{"formula": "EtCOOH adsorbed on bare Ir(111)", "case": "molecular adsorbate, areal density 0.98 nm⁻²", "xc": "r²SCAN+rVV10", "shortest adsorbate–surface O–Ir distance [Å]": 2.13, "largest C-O bond length change, adsorbed minus free molecule [Å]": -0.051, "largest O-H bond length change, adsorbed minus free molecule [Å]": 0.034}